With r²SCAN+U+rVV10, we obtain for NaMoCl6 (space group P42/m) a principal component of the electric field gradient at the sodium site of 0.39 ×10²¹ V/m², an electric field gradient asymmetry η at the sodium nucleus of 0.00, an absolute value of eQV_zz/h at the sodium nucleus of 0.984 MHz, a highest NQR transition frequency for Na of 0.492 MHz, a principal component of the electric field gradient at the molybdenum site of 13.9 ×10²¹ V/m² and an electric field gradient asymmetry η at the molybdenum nucleus of 0.14.
With r²SCAN+U, we obtain for monoclinic Ba$_{3}$CaLa$_{2}$Cu$_{6}$O$_{13}$ (space group Cm, monoclinic) a principal component of the electric field gradient at the calcium site of -1.21 ×10²¹ V/m², an electric field gradient asymmetry η at the calcium nucleus of 0.03, an absolute value of eQV_zz/h at the calcium nucleus of 1.19 MHz and a highest NQR transition frequency for Ca of 0.255 MHz.
Calculations on cubic intermetallic Ba$_{12}$SrAg$_{6}$ (space group Im-3, cubic) with DFT (r2SCAN) yield a principal component of the electric field gradient at the barium site of -3.04 ×10²¹ V/m², an electric field gradient asymmetry η at the barium nucleus of 0.47, an absolute value of eQV_zz/h at the barium nucleus of 17.3 MHz, a highest NQR transition frequency for Ba of 8.99 MHz, a principal component of the electric field gradient at the strontium site of 0.00 ×10²¹ V/m² and a principal component of the electric field gradient at the silver site of 7.86 ×10²¹ V/m².
Calculations on cubic intermetallic Nd$_{4}$MgRu (space group F-43m, cubic) with DFT (r2SCAN) yield a principal component of the electric field gradient at the magnesium site of -0.24 ×10²¹ V/m², an electric field gradient asymmetry η at the magnesium nucleus of 0.00, an absolute value of eQV_zz/h at the magnesium nucleus of 1.17 MHz, a highest NQR transition frequency for Mg of 0.351 MHz, a principal component of the electric field gradient at the ruthenium site of 6.72 ×10²¹ V/m² and an electric field gradient asymmetry η at the ruthenium nucleus of 0.00.
Calculations on NaC3O3N3H3Cl (space group P63/mmc) with DFT (r2SCAN) yield a principal component of the electric field gradient at the oxygen site of -14.3 ×10²¹ V/m², an electric field gradient asymmetry η at the oxygen nucleus of 0.54, an absolute value of eQV_zz/h at the oxygen nucleus of 8.86 MHz, a highest NQR transition frequency for O of 2.53 MHz, a principal component of the electric field gradient at the nitrogen site of -6.59 ×10²¹ V/m² and an electric field gradient asymmetry η at the nitrogen nucleus of 0.53.
Calculations on monoclinic YIn$_{2}$GaS$_{6}$ (yttrium indium gallium sulfide) (space group C2/c, monoclinic) with r²SCAN+rVV10 yield a principal component of the electric field gradient at the yttrium site of -5.03 ×10²¹ V/m², an electric field gradient asymmetry η at the yttrium nucleus of 0.53, a principal component of the electric field gradient at the indium site of -10.3 ×10²¹ V/m², an electric field gradient asymmetry η at the indium nucleus of 0.39, an absolute value of eQV_zz/h at the indium nucleus of 193 MHz and a highest NQR transition frequency for In of 31.8 MHz.
With DFT (r2SCAN), we obtain for tetragonal intermetallic Mg$_{2}$Rh$_{2}$AgZn$_{5}$ (space group P4/mbm, tetragonal) a principal component of the electric field gradient at the magnesium site of -3.36 ×10²¹ V/m², an electric field gradient asymmetry η at the magnesium nucleus of 0.64, an absolute value of eQV_zz/h at the magnesium nucleus of 16.2 MHz, a highest NQR transition frequency for Mg of 4.54 MHz, a principal component of the electric field gradient at the rhodium site of -4.78 ×10²¹ V/m² and an electric field gradient asymmetry η at the rhodium nucleus of 0.55.
Calculations on SrCaCu2Ga2 (space group P-3m1) with DFT (r2SCAN) yield a principal component of the electric field gradient at the strontium site of -4.12 ×10²¹ V/m², an electric field gradient asymmetry η at the strontium nucleus of 0.00, an absolute value of eQV_zz/h at the strontium nucleus of 30.4 MHz, a highest NQR transition frequency for Sr of 5.07 MHz, a principal component of the electric field gradient at the calcium site of -0.07 ×10²¹ V/m² and an electric field gradient asymmetry η at the calcium nucleus of 0.00.